{"compound": "clean Co(0001)", "system": "O atom (bonded to 3 Co of the surface) of reacted SOCl2 (split into S (on Co), O (on Co) and 2 × Cl (on Co)), at a coverage of 1.19/nm²", "method": "RPBE ΔSCF on r2SCAN+rVV10 geometries", "remark": "other products may be lower", "core-level O 1s binding energy (from the Fermi level, calibrated to one measured line) [eV]": 529.44}
{"compound": "CuCl (110)", "system": "ligand transfer Cl* + Zn(C2H5)2 → C2H5* + ZnCl(C2H5), which hands C2H5 to a top Cu atom (originally bonded to 3 Cl), periodic surface cell, 1.60 nm² in area", "method": "RPBE//r2SCAN+rVV10", "remark": "not checked against measurements; other bonds change too; the product has a lower form; the whole slab distorted, so it may not be the real surface", "reaction energy (from the separated reactants to the separated products) [eV]": 0.38, "desorption energy of the gaseous product [eV]": -0.73}
{"compound": "N at a subsurface interstitial site of Ti(0001)", "system": "1.9 nitrogen atoms per nm², in the most stable of the sites lying up to 2.15 Å under the surface", "method": "r2SCAN+rVV10 on rescaled rev-vdW-DF2 geometries", "remark": "the same calculation in rev-vdW-DF2 missed its lab check on pure metals; magnetic, but relaxed without spin", "absorption energy (N taken from gaseous NH3 minus 3/2 H2, negative if exothermic) [eV]": -2.93, "energy relative to N on the surface [eV]": -0.52}
{"compound": "Mg1 O1", "system": "V_{Mg}–Ti_{Mg}, charge +2, spin 1, about C2v symmetry, nucleus: Ti with 6 O at 1.88 to 2.10 Å, part of the defect, 4.58 Å from the atom with the most spin", "method": "HSE", "remark": "not checked against measurements; HSE06, which gave the structure, may spread the hole too far", "quadrupole coupling eQVzz/h of ⁴⁷Ti [MHz]": -13.9, "field-gradient asymmetry η": 0.42}
{"compound": "cubic BN", "system": "Pt_{B} center", "method": "HSE", "remark": "spin-orbit coupling matters here, and is left out; less sure for a partly filled d or f shell; the host's gap may be too narrow", "transition level above valence band (+2/+1) [eV]": 0.62, "transition level below conduction band (+2/+1) [eV]": 5.17, "transition level above valence band (+1/0) [eV]": 1.77, "transition level below conduction band (+1/0) [eV]": 4.02, "transition level above valence band (0/-1) [eV]": 3.56, "transition level below conduction band (0/-1) [eV]": 2.23}
{"compound": "α-quartz SiO2(0001) with 9.7 geminal silanols per nm², after 6.3 exchanges per nm² of OH for F", "system": "one impact of a neutral 50 eV Ar atom, incident along the normal, on a line that passes 0.42 Å from F at the top and 1.70 Å from H 0.1 Å below the top, slab at 0 K, depths below the host's highest atom, negative above it", "method": "r2SCAN molecular dynamics", "remark": "one trajectory, not a mean", "depth of the projectile (at 29.4 fs) [Å]": -0.14, "depth of the projectile (at 39.9 fs) [Å]": 0.33, "depth of the projectile (at 95.5 fs) [Å]": 0.95, "depth of the projectile (at 131.1 fs) [Å]": 0.38, "depth of the projectile (at 157.7 fs) [Å]": -0.17, "depth of the projectile (at 210.6 fs) [Å]": -1.30}
{"compound": "O3 adsorbed on the (111) surface of Ir precovered with 2.5 Me-amd per nm²", "system": "1.61 nm² cell, Me-amd: N,N'-dimethylacetamidinate", "method": "rev-vdW-DF2", "remark": "includes a transfer of charge that depends on the cell, and is probably overstated; an adsorbed state may be short-lived; only a state on top of the layer, and a chemisorbed one may have been missed; it may split as it lands", "net Bader charge on the adsorbate [e]": -0.63, "work function change on adsorption [eV]": 1.14, "highest harmonic wavenumber of the adsorbate [cm-1]": 996}
{"compound": "ligand substitution [Ru(C2H3O2)2(H2O)4]⁺ + C2H3O2⁻ → [Ru(C2H3O2)3(H2O)3] + H2O in aqueous solution", "system": "ligand, in any protonation state: acetate", "method": "ωB97M-V/SMD//B3LYP-D4 with no outer waters", "remark": "this method missed its lab check; the method's mean absolute error on like measurements is 9.3 log units", "log10 of the binding constant at 25 °C": 10.7, "standard Gibbs energy of reaction at 25 °C [kJ/mol]": -61.3}
{"compound": "amorphous indium gallium zinc oxide with an atomic ratio of In:Ga:Zn = 1:2:1", "system": "O atom (bonded to 1 In and 2 Ga; 3.48 Å from the defect) at an O vacancy holding one H (charge -1; as H on metal; the missing O was bonded to 2 In and 1 Ga; nearest metals Zn at 1.6 Å, Ga at 1.7 Å, In at 2.3 Å, In at 2.5 Å and In at 3.7 Å)", "method": "LAK on r2SCAN geometries", "remark": "such values missed their lab check; a learned potential made the glass; metals trap two of the electrons, and in HSE06 such forms are almost never as stable as charge +1", "quadrupole coupling C_Q of ¹⁷O [MHz]": 4.56}
{"compound": "SiH2I adsorbed on a CoSi(100) surface terminated by cobalt and silicon and already carrying 1.9 cyclopentadienyl ligands per square nanometer", "system": "slab area 1.56 × 10⁻¹⁴ cm² per cell", "method": "rev-vdW-DF2", "remark": "this method missed its lab check on clean surfaces", "formation energy (against SiH4(g), HI(g) and H2(g)) [eV]": -2.62}
{"compound": "2H-MoS2", "space_group": "P63/mmc, no. 194", "system": "Co_{i} center", "method": "DD-RSH-CAM", "remark": "a lower state may be missing; this method missed its lab check on levels", "zero phonon line (electron capture at charge +2) [eV]": 0.73, "emission peak if radiative (electron capture at charge +2) [eV]": 0.66}
{"compound": "initially bare TiN(100), after adsorbing 5.6 I per nm²", "system": "reaction HI(g) → I(surface) + 1/2 H2(g), 0.71 nm² cell", "method": "RPBE//r2SCAN+rVV10", "remark": "not checked against measurements", "mean reaction energy (from zero up to this coverage) [eV]": -1.04}
{"compound": "layered hexagonal (held flat) AlN with Zn on 16.7% of the cation sites and Hf on 16.7% of the cation sites", "system": "clamped to the wurtzite phase's (0001) plane at 0% biaxial strain, one quasi-random Al32Zn8Hf8N48 cell", "method": "r2SCAN+rVV10", "remark": "not checked against measurements", "energy relative to the wurtzite film [meV per formula unit]": 316.3}
{"compound": "Al1 N1", "system": "V_{N}–Si_{Al}, net charge -3, electron spin 1/2, roughly Cs local symmetry", "method": "PBEsol on HSE06 geometries", "net spin on all the Al atoms [electrons]": 0.27, "net spin on all the N atoms [electrons]": 0.37, "net spin on all the Si atoms [electrons]": 0.36}
{"compound": "amorphous indium gallium zinc oxide with an atomic ratio of In:Ga:Zn = 3:2:1", "system": "O atom (bonded to 1 In, 1 Ga and 1 Zn; 2.61 Å from the defect) at interstitial H (charge -1; as H on metal; nearest metals In at 1.8 Å, In at 2.2 Å, Zn at 2.8 Å, In at 3.2 Å and Ga at 3.4 Å)", "method": "r²SCAN", "remark": "not checked against measurements; a learned potential made the glass; usually not the lowest form at this charge; without the cell's charged background, about 0.2 eV higher per unit of positive charge; with the core hole its sign may differ", "initial-state O 1s binding-energy shift (relative to its element's mean in the defect-free film) [eV]": -0.56, "initial-state O 1s binding-energy shift (relative to the same atom without the defect) [eV]": 0.02}
{"compound": "the aqueous cleavage of the Ge-Ge bond of Ge(OH)2-Ge on an edge of a ten-atom cage cut from germanium and capped with H, as on a (100) face (a cluster model of germanium) by HF2⁻", "system": "3 further explicit waters, etchant at 1 mol/L, an alternative to the lowest path found, direct path with no adduct", "method": "ωB97M-V/SMD//B3LYP-D4", "remark": "this method missed its lab check; ωB97M-V's barriers for Ge and SiGe are far above those from measured etch rates", "Gibbs energy barrier at 25 °C (largest rise from the reactants or any minimum reached first) [kJ/mol]": 115.1}